Computed values

## BaCd2AuZn (I4mm)
PET-MAD-S 1.6 (machine-learned potential) results
second-order elastic constant C44: 23.27 GPa
isotropic Poisson ratio (VRH): 0.360
longitudinal sound velocity v_l (polycrystalline): 2.908 km s⁻¹
polycrystalline shear wave velocity: 1.358 km s⁻¹
Θ_D (elastic): 155.2 K

## Be2CuGaSe4 (I-42m, No. 121)
MACE-MPA-0+D3(BJ) (machine-learned potential) results
second-order elastic constant C44: 47.07 GPa
isotropic Poisson ratio (VRH): 0.303
longitudinal sound velocity v_l (polycrystalline): 4.971 km s⁻¹
polycrystalline shear wave velocity: 2.644 km s⁻¹
Θ_D (elastic): 328.4 K

## Y2NiZn (Fm-3m, No. 225)
SOGGA results
second-order elastic constant C44: 38.23 GPa
ħω_p (directional average): 4.096 eV
direction-averaged resistivity scaling figure of merit (ρ_0λ): 14.84 10⁻¹⁶ Ω m²
isotropic Poisson ratio (VRH): 0.298
longitudinal sound velocity v_l (polycrystalline): 4.554 km s⁻¹
polycrystalline shear wave velocity: 2.443 km s⁻¹

## BaAl2PbO6 (R-3, No. 148)
MACE-MPA-0 (machine-learned potential) results
second-order elastic constant C44: 17.70 GPa
isotropic Poisson ratio (VRH): 0.326
longitudinal sound velocity v_l (polycrystalline): 5.305 km s⁻¹
polycrystalline shear wave velocity: 2.695 km s⁻¹
Θ_D (elastic): 361.4 K

## Ta2V3Cr (R-3m, No. 166)
MACE-MPA-0 (machine-learned potential) results
second-order elastic constant C44: 116.7 GPa
isotropic Poisson ratio (VRH): 0.302
longitudinal sound velocity v_l (polycrystalline): 6.127 km s⁻¹
polycrystalline shear wave velocity: 3.262 km s⁻¹
Θ_D (elastic): 440.4 K

## calcite-type scandium borate
PET-OMAD-S (machine-learned potential) results
second-order elastic constant C44: 72.55 GPa
Γ-point frequency of the computational cell's topmost phonon branch: 1205 cm^-1
isotropic Poisson ratio (VRH): 0.299
longitudinal sound velocity v_l (polycrystalline): 8.822 km s⁻¹
polycrystalline shear wave velocity: 4.723 km s⁻¹
Θ_D (elastic): 730.4 K

## CdHg6Se7 (R3m)
PET-MAD-S 1.6 (machine-learned potential) results
second-order elastic constant C44: 11.08 GPa
isotropic Poisson ratio (VRH): 0.374
longitudinal sound velocity v_l (polycrystalline): 2.915 km s⁻¹
polycrystalline shear wave velocity: 1.308 km s⁻¹
Θ_D (elastic): 141.9 K

## ordered Ba0.5Ca0.5AgP (P-3m1, No. 164)
GGA-PBEsol results
second-order elastic constant C44: 35.53 GPa
isotropic Poisson ratio (VRH): 0.256
longitudinal sound velocity v_l (polycrystalline): 4.524 km s⁻¹
polycrystalline shear wave velocity: 2.590 km s⁻¹
Θ_D (elastic): 303.6 K